Calculations on Sn adatom on a freestanding 2H-WSe2 monolayer with HSE06 hybrid DFT (remark: such values missed their lab check) yield a transition level ε(+2/+1) measured from the VBM of -0.29 eV, a transition level ε(+2/+1) measured down from the CBM of 2.37 eV, an ε(+2/+1) vs. vacuum of -5.77 eV, a transition level ε(+1/0) measured from the VBM of 0.71 eV, a transition level ε(+1/0) measured down from the CBM of 1.36 eV and an ε(+1/0) vs. vacuum of -4.76 eV.